CoCu₂Al (010) surface [C2/m, #12], 4.0 Å thick film / GGA-PBEsol (remark: doubtful) / DOS within ~0.2 eV of E_F: 0.751 states/eV per atom / electron spin polarization in an energy window around E_F: -33.97 % / highest spin moment of any atom: 1.469 μB
Zr4SnS8 [R-3m], Ta substituting for Zr (site 1 of 2), 1 in 8 / rev-vdW-DF2 / DOS within ~0.4 eV of E_F: 0.418 states/eV per atom